Calculated properties

monoclinic Y$_2$Co$_2$RhGe (space group #12) was studied in WC, where its density of states within about 0.4 eV of the Fermi energy equals 0.919 states/eV per atom.
Within HSE, orthorhombic WRh$_2$Cu (space group #69) is found to have a density of states within about 0.4 eV of the Fermi energy of 0.342 states/eV per atom.
Within MS0, cubic Zr$_4$CP$_3$ (space group #221) is found to have a density of states within about 0.4 eV of the Fermi energy of 0.374 states/eV per atom.
orthorhombic PdPtSn$_2$ (space group #31) was studied in revTPSS, where its density of states within about 0.4 eV of the Fermi energy equals 0.280 states/eV per atom.
Within HSE, orthorhombic CaPdRuSiGe (space group #20) is found to have a density of states within about 0.4 eV of the Fermi energy of 0.270 states/eV per atom, a VRH shear modulus G of 73.47 GPa, a VRH Young's modulus of 182.7 GPa, a maximum zone-centre phonon frequency ω$_{max}$ of the modelled cell of 370.5 1/cm, a CaPdRuGe$_2$–CaPdRuSi$_2$ mixing energy (I$\bar{4}$m2 endmembers as reference) of -4.319 meV atom⁻¹ and a ν$_{VRH}$ of 0.243.
TaMoB2 (space group C2) was studied in r²SCAN+SOC, where its density of states within about 0.4 eV of the Fermi energy equals 0.339 states/eV per atom.
hexagonal Ta$_2$MoN$_3$ (space group #190) was studied in HSE, where its density of states within about 0.4 eV of the Fermi energy equals 0.271 states/eV per atom, its VRH shear modulus G equals 155.4 GPa, its VRH Young's modulus equals 402.7 GPa, its C$_{11}$ equals 504.9 GPa, its C$_{12}$ equals 269.0 GPa and its C$_{13}$ equals 193.4 GPa.
Mg6Cu2AuBi3 (space group Immm) was studied in HSE (remark: doubtful), where its density of states within about 0.4 eV of the Fermi energy equals 0.312 states/eV per atom.
Within MS-B86bl, antiperovskite Cr$_3$PtN (remark: not the ground state; doubtful) is found to have a density of states within about 0.4 eV of the Fermi energy of 1.218 states/eV per atom.
Within r²SCAN+SOC, monoclinic ordered TiSi$_{0.25}$Ge$_{0.75}$ (space group #8) is found to have a density of states within about 0.4 eV of the Fermi energy of 0.486 states/eV per atom.
orthorhombic Ti$_2$CoPtNi$_2$Zn$_2$ (space group #21) was studied in DFT-LDA, where its density of states within about 0.4 eV of the Fermi energy equals 0.488 states/eV per atom and its TiPtNiZn–TiCoNiZn mixing energy (I$\bar{4}$m2 endmembers as reference) equals 15.24 meV atom⁻¹.
TaNb5C3 (space group Cm) was studied in GGA-PBEsol, where its density of states within about 0.4 eV of the Fermi energy equals 0.472 states/eV per atom, its VRH shear modulus G equals 133.4 GPa, its VRH Young's modulus equals 342.1 GPa, its maximum zone-centre phonon frequency ω$_{max}$ of the modelled cell equals 675.5 1/cm, its Nb$_2$C–Ta$_2$C mixing energy (P$\bar{3}$1m endmembers as reference) equals -1.399 meV atom⁻¹ and its ν$_{VRH}$ equals 0.282.
Within r²SCAN, trigonal Ta$_2$HfSi$_3$C$_6$ (space group #156) is found to have a density of states within about 0.4 eV of the Fermi energy of 0.289 states/eV per atom.
MoSe3 (space group P21/c) was studied in HSE, where its density of states within about 0.4 eV of the Fermi energy equals 0.281 states/eV per atom.
tetragonal HfTaGe (space group #129) was studied in AM05, where its density of states within about 0.4 eV of the Fermi energy equals 0.390 states/eV per atom.
tetragonal Sc$_3$AuIn$_2$ (space group #123) was studied in HSE12, where its density of states within about 0.4 eV of the Fermi energy equals 0.490 states/eV per atom.
Within GGA-PBEsol, tetragonal CaEu$_5$Zn$_4$Ga$_2$ (space group #139) is found to have a density of states within about 0.4 eV of the Fermi energy of 2.413 states/eV per atom, a spin polarization near E$_F$ of 75.16 %, a VRH shear modulus G of 26.50 GPa, a VRH Young's modulus of 65.51 GPa, a maximum zone-centre phonon frequency ω$_{max}$ of the modelled cell of 167.6 1/cm and a max. atomic spin moment m$_s$ of 6.819 Bohr magnetons.
AlB2-type VB2 (space group P6/mmm) was studied in vdW-DF-cx, where its density of states within about 0.4 eV of the Fermi energy equals 0.396 states/eV per atom.
Within HSE, cubic In$_2$Ge$_2$Te$_7$ (space group #227) is found to have a density of states within about 0.4 eV of the Fermi energy of 0.672 states/eV per atom.
Within r²SCAN, Mo5WPt2 (space group C2/m) is found to have a density of states within about 0.4 eV of the Fermi energy of 0.789 states/eV per atom, a maximum zone-centre phonon frequency ω$_{max}$ of the modelled cell of 228.4 1/cm and a Mo$_3$Pt–W$_3$Pt mixing energy (P2/m endmembers as reference) of -3.468 meV atom⁻¹.
9R-BaRuO$_3$ was studied in SOGGA11, where its density of states within about 0.4 eV of the Fermi energy equals 0.582 states/eV per atom.
Within HSE, tetragonal PtAl (space group #129) is found to have a density of states within about 0.4 eV of the Fermi energy of 0.234 states/eV per atom.
hexagonal Ni$_3$Sb (space group #194) was studied in r²SCAN, where its density of states within about 0.4 eV of the Fermi energy equals 0.763 states/eV per atom and its maximum zone-centre phonon frequency ω$_{max}$ of the modelled cell equals 260.3 1/cm.
Within DFT-LDA, orthorhombic CoCuCrS$_4$ (space group #16) is found to have a density of states within about 0.4 eV of the Fermi energy of 0.694 states/eV per atom, a spin polarization near E$_F$ of -14.62 % and a max. atomic spin moment m$_s$ of 0.780 Bohr magnetons.